Crystal; Space group; System; Method; Remark; Result
In2AuEu (021) surface; #63; outermost layer Eu, subsurface In; DFT (r2SCAN); -; work function φ 3.35 eV
ordered Mg0.2Zn0.8S; #156; Zn_S defect, Wyckoff site 1b, x = 1/3, y = 2/3, z = 0.82; r2SCAN with HSE06 band edges; -; "ZPL energy for electron capture by the +2 charge state 1.77 eV; relaxation energy for electron capture in charge state +2 0.76 eV; mean phonon energy of the q → q − 1 electron-capture transition with q = +2 25 meV; lower-bound estimate of the Huang–Rhys parameter S for electron trapping in charge state +2 30.1; classical NMP barrier (e⁻ capture, initial charge state +2) 0.33 eV; luminescence peak if a centre of charge +2 captures an electron radiatively 1.00 eV"
Sb2AsSe (201) surface; #8; outermost layer Sb, subsurface Sb and As and, on the other side, outermost layer Se, subsurface As; r2SCAN+rVV10; -; "average surface energy of the two slab faces 0.24 J/m²; average isotropic surface stress (positive = tensile) -0.1 N/m"
zinc blende BN; -; Au_i migration, q = +1; RPA+ on HSE06's orbitals; "HSE06's own value at that k-point differs by 0.58 eV from that with the cell's usual sampling, so the defect's levels disperse or its state differs; this method missed its lab check"; E_mig for diffusion in three dimensions 3.54 eV
zinc blende InP; #216; (V_In + Be_In) complex; DFT (r2SCAN); "Be_In–v_In(0) can rearrange into a lower defect; the host may rearrange around Be_In–v_In(0); Be_In–v_In can rearrange into a lower defect"; (0/3-) CTL above the VBM 0.92 eV
AlMoO(PO4)2; P4/ncc; neutral P vacancy, P-rich; r2SCAN+U; -; "E_f (unrelaxed) 16.19 eV; variation of the total magnetic moment 1 μB"
Ir2La6O (10-1) surface; #14; outermost layer O, subsurface Ir; DFT (r2SCAN); -; work function φ 2.90 eV
Sn2O3 (0001) surface; #148; outermost layer Sn, subsurface 3 O; r2SCAN+rVV10; -; specific surface energy 0.13 J/m²
ZnY2O4; #12; Mg_Y defect, Wyckoff position 4i (0.11, 0, 0.45); r2SCAN with HSE06 band edges; -; "number of singly occupied orbitals in the +1 charge state 0.00; number of singly occupied orbitals in the 0 charge state 1; number of singly occupied orbitals in the -1 charge state 0.00"
PtZnLa2O6; #14; N_O defect, Wyckoff position 4e (0.26, 0.7, 0.05), at the chemical potential limit most favorable to the defect; r2SCAN with HSE06 band edges; -; defect formation energy at mid-gap 3.88 eV
MnGa2F6; C2/c; (010) surface, ending in 2 F over 2 F and 2 Ga, from the bulk band edges; hybrid DFT (HSE06); -; EA 2.57 eV
C9H11Cd2NO13; P-1; (100) surface, ending in H (out of H2O2) over half a plane of H, HO2 (out of H2O2) and 2 O; r2SCAN+rVV10; -; specific surface energy 0.28 J/m²
ZnCu2GeTe3S; #8; vanadium substituting for Zn; r2SCAN+rVV10 with HSE06 band edges; -; "number of singly occupied orbitals in the +1 charge state 2; number of singly occupied orbitals in the 0 charge state 3"
baddeleyite-type NbON; -; C_O defect; r2SCAN with HSE06 band edges; further charges may be stable; "(2+/1+) CTL above the VBM 1.93 eV; (2+/1+) CTL below the CBM 0.84 eV; (1+/2-) CTL above the VBM 1.97 eV; (1+/2-) CTL below the CBM 0.79 eV"
MgCd4S5; I-4; Mg vacancy, in the growth that favours it most; r2SCAN+rVV10 with HSE06 band edges; -; defect formation energy at mid-gap 2.21 eV
Ba2InO3F; P4/nmm; F vacancy; r2SCAN with HSE06 band edges; further charges may be stable; "number of singly occupied orbitals in the +1 charge state 0.00; number of singly occupied orbitals in the 0 charge state 1; number of singly occupied orbitals in the -1 charge state 0.00"
Ag2SrSi2 (001) surface; #139; outermost layer half a layer of Ag, subsurface Si; DFT (r2SCAN); -; shift of the outer Ag atoms toward the vacuum, relative to the slab midplane -0.33 Å
C9H10N4S2; #2; V_H defect, Wyckoff position 2i (0.13, 0.06, 0.0); r2SCAN+rVV10 with HSE06 band edges; further charges may be stable; "acceptor ionization energy (0/1-) 2.96 eV; (0/1-) CTL below the CBM 1.24 eV"
C14H16Ag2F6N6O8S2; C2/m; (100) surface, ending in 2 H over 2 C and ON2, from the bulk band edges; r2SCAN+rVV10; -; E_vac − E_VBM 4.29 eV
ZrSiO4; I41/amd; F on O's site next to a vacancy of Si; DFT (r2SCAN); F_O–v_Si can rearrange into a lower defect; "ΔE relative to the closest pair (lowest found, q = -3, d = 3.32 Å) 2.21 eV; ΔE relative to the closest pair (lowest found, q = -3, d = 3.56 Å) 2.27 eV; ΔE relative to the closest pair (lowest found, q = -3, d = 4.01 Å) 1.68 eV; ΔE relative to the closest pair (lowest found, q = -3, d = 4.36 Å) 2.36 eV"
K2Si2O5; #9; V_O defect, position 4a, x/a = 0.4, y/b = 0.08, z/c = 0.22; DD-RSH-CAM; further charges may be stable; "(2+/0) CTL above the VBM 5.22 eV; (2+/0) CTL below the CBM 3.86 eV"
beta-Cu2P2O7; C2/m; (110) surface, ending in O over O and Cu; DFT (r2SCAN); -; "E_CBM − E_SS (lowest unoccupied surface state) 0.63 eV; isotropic surface stress f (tensile positive) 1.9 N/m"
Ga4Sr3O9; #2; Mg_Ga defect, Wyckoff position 2i (0.39, 0.17, 0.8); r2SCAN with HSE06 band edges; further charges may be stable; "number of singly occupied orbitals in the 0 charge state 1; number of singly occupied orbitals in the -1 charge state 0.00"
ordered Mg0.5Zn0.5O; #166; F_O defect; hybrid DFT (HSE06); -; "(1+/0) CTL above the VBM 4.45 eV; donor ionization energy (1+/0) 0.02 eV"
ScBiS3; #11; Zr_Sc defect; hybrid DFT (HSE06); -; "(1+/0) CTL above the VBM 1.80 eV; donor ionization energy (1+/0) 0.01 eV"
Al2Cu2TeSe3; #5; Si_Al defect; r2SCAN with HSE06 band edges; -; spectral width of the emission at T = 300 K (h⁺ capture, initial q = 0) 0.36 eV
RuLa5Te2 (010) surface; #55; outermost layer La, subsurface Te; r2SCAN+rVV10; -; isotropic surface stress f (tensile positive) 0.1 N/m
GaInZnO4; #160; P_Zn defect, optimal growth conditions for forming the defect; r2SCAN with HSE06 band edges; further charges may be stable; defect formation energy at mid-gap -2.73 eV
epsilon-Al8Fe5; -; dilute Mo dopant; DFT (r2SCAN); it replaces Fe; "solution energy referenced to the solute chemical potential at saturation 0.57 eV; volume difference relative to the pure host 8.3 Å³ per solute atom; solute magnetic moment 0.5 μB"
Mg2SrN2; #164; N_i defect; r2SCAN with HSE06 band edges; -; "zero-phonon line for hole capture in charge state -1 1.82 eV; Franck–Condon relaxation energy on hole trapping by the -1 charge state 0.74 eV; mean phonon energy ħω for hole capture at q = -1 81 meV; lower bound on the electron–phonon coupling strength (Huang–Rhys S) for hole capture at defect charge -1 9.1; classical barrier height E_b for nonradiative h⁺ capture at q = -1 0.40 eV; photoluminescence peak energy for radiative recombination of a valence-band hole with the defect in charge state -1 1.09 eV"
zircon-type ScAsO4; -; V_O defect, optimal growth conditions for forming the defect; r2SCAN with HSE06 band edges; further charges may be stable; defect formation energy at mid-gap 0.63 eV
HfRh; Pm-3m; (100) surface, ending in half a plane of Rh over Hf; DFT (r2SCAN); -; specific surface energy 2.07 J/m²